DFT results

Formula & Symmetry & Method & Result \\
\hline
trigonal La3P2Te & #164 & r2SCAN+rVV10 & volume-normalised absorption cross-section of a small spherical particle in water over 400–700 nm 7.5 μm²/μm³; volume-normalised absorption cross-section of a small spherical particle in water over 700–1350 nm 12 μm²/μm³ \\
Ti8VSb2 & Immm & r2SCAN & electronic density of states at the Fermi level N(E_F) 0.71 per eV per atom \\
monoclinic Al3Mo2Ti4 & #12 & r2SCAN & C44 90.4 GPa; C55 69.0 GPa; C66 73.8 GPa; C15 -20.4 GPa; C25 3.3 GPa; C35 21.8 GPa \\
orthorhombic Mg2Pt5Sb & #55 & r2SCAN & interband contribution to ε_2 at 0.5 eV 54; interband contribution to ε_2 at 0.75 eV 29; interband contribution to ε_2 at 1 eV 39; interband contribution to ε_2 at 1.25 eV 40; interband contribution to ε_2 at 1.5 eV 46; interband contribution to ε_2 at 2 eV 34 \\
triclinic C14H18N6 & #2 & HSE06 & calculated minimum vertical gap between the valence and conduction bands 5.22 eV; calculated band gap including spin-orbit coupling 5.03 eV \\
tetragonal F5K4Tl & #87 & r2SCAN & cell volume per atom 19.4 A^3/atom \\
rhombohedral neodymium sulfide iodide & #166 & r2SCAN+rVV10 & electron eff. mass (ab plane) 0.93 m_e; electron effective mass along [001] 11 m_e \\
C9H6N2O2S & P-1 & r2SCAN+rVV10 & energy above the hull (EAH) 225 meV/atom; cohesion energy 5.27 eV atom⁻¹; density 1.64 g/cm^3 \\
cubic rubidium hexafluoromanganate(IV) & - & r2SCAN+U & formation enthalpy -2.94 eV atom⁻¹ \\
orthorhombic C4ZnZr6 & #63 & r2SCAN & cell volume per atom 15.2 A^3/atom \\
monoclinic Ge2La3Si2 & #12 & r2SCAN & reflectivity at 450 nm 47 %; reflectivity at 550 nm 48 %; reflectivity at 633 nm 50 %; reflectivity at 650 nm 50 % \\
cubic Cu7Hf6Zn16 & #225 & r2SCAN & reflectivity at 450 nm 57 %; reflectivity at 550 nm 54 %; reflectivity at 633 nm 58 %; reflectivity at 650 nm 58 % \\